Computed values

crystal	symmetry	method	result
YNiPdIn	F-43m	DFT-r2SCAN	mean Bader basin volume (Y) 14.1 Å³; mean Bader basin volume (Ni) 17.5 Å³; mean Bader basin volume (Pd) 21.3 Å³; mean Bader basin volume (In) 19.6 Å³
C3H11Br3InNSi	P21/c	r²SCAN+rVV10	mean Bader basin volume (N) 15.5 Å³; mean Bader basin volume (H) 6.5 Å³; mean Bader basin volume (In) 18.4 Å³; mean Bader basin volume (Si) 4.3 Å³; mean Bader basin volume (C) 14.7 Å³; mean Bader basin volume (Br) 41.4 Å³
La7Sn3N2	Cmmm	DFT-r2SCAN	mean Bader basin volume (La) 24.5 Å³; mean Bader basin volume (Sn) 43.4 Å³; mean Bader basin volume (N) 14.7 Å³
Cu3Si	Cmmm	DFT-r2SCAN	mean Bader basin volume (Cu) 11.2 Å³; mean Bader basin volume (Si) 13.2 Å³
K3Sr2UO6	C2/m	r²SCAN+U	mean Bader basin volume (K) 19.8 Å³; mean Bader basin volume (Sr) 17.3 Å³; mean Bader basin volume (U) 15.8 Å³; mean Bader basin volume (O) 17.0 Å³
K3Sc2MoO6	C2/m	r²SCAN+U	mean Bader basin volume (K) 16.7 Å³; mean Bader basin volume (Sc) 8.5 Å³; mean Bader basin volume (Mo) 13.2 Å³; mean Bader basin volume (O) 13.9 Å³
LiBr·2H2O	P2_1/c	r²SCAN+rVV10	mean Bader basin volume (Li) 3.3 Å³; mean Bader basin volume (O) 17.3 Å³; mean Bader basin volume (H) 2.4 Å³; mean Bader basin volume (Br) 38.0 Å³
VPd2Au6	C2/m	DFT-r2SCAN	mean Bader basin volume (V) 10.5 Å³; mean Bader basin volume (Pd) 15.9 Å³; mean Bader basin volume (Au) 17.9 Å³
C36H36Fe2O2S2Sn	P1	r²SCAN+rVV10	mean Bader basin volume (Fe) 10.1 Å³; mean Bader basin volume (Sn) 17.0 Å³; mean Bader basin volume (H) 6.6 Å³; mean Bader basin volume (C) 11.1 Å³; mean Bader basin volume (O) 18.0 Å³; mean Bader basin volume (S) 16.8 Å³
ScPt4Al3	R-3m	DFT-r2SCAN	mean Bader basin volume (Sc) 10.5 Å³; mean Bader basin volume (Pt) 24.7 Å³; mean Bader basin volume (Al) 5.3 Å³
Sr2SnBiP	P2_1/m	r²SCAN+rVV10	mean Bader basin volume (Sr) 21.9 Å³; mean Bader basin volume (Sn) 37.6 Å³; mean Bader basin volume (Bi) 48.8 Å³; mean Bader basin volume (P) 39.3 Å³
Sn2TeSe3	Pm	r²SCAN+rVV10	mean Bader basin volume (Sn) 17.7 Å³; mean Bader basin volume (Te) 36.7 Å³; mean Bader basin volume (Se) 31.9 Å³